optB88-vdW//rev-vdW-DF2 run on dissociation of adsorbed CH3NCH2 into adsorbed CH3N and CH2 on the Si-terminated CoSi2(111) surface (remark: not checked against measurements) finished: energy change of the surface reaction, each species adsorbed on its own = 0.26 eV